Simulation summary

formula  symmetry  case  theory  mean density of states in a window of roughly ±0.4 eV centred on EF [states/eV per atom]
Cu₂Ni₅La₅  C2/m  point defect Sr_La (11-fold site), substitution level 1/15  r2SCAN  0.657
Pt₅Se₈Te₂  P-1  -  rev-vdW-DF2  0.303